Mo4S5Se3 (P3m1), +2.4% biaxial strain in the (0001) plane by HSE06@PBE (remark: doubtful: the k-points may have missed a band edge, or a crossing of bands) => theoretical electronic band gap 0.73 eV